Simulation summary

| Compound | Method | Result |
|---|---|---|
| TiAl on BeTe(001) | r2SCAN meta-GGA | interface energy per unit area 0.72 J/m² |
| magnesium hydride (101) [P42/mnm]/lead iodide (0001) [P63mc] [4H polytype] | r2SCAN+rVV10 | interface separation energy 0.16 J/m²; shortest distance across the interface 3.01 Å; interface dipole potential 0.15 eV |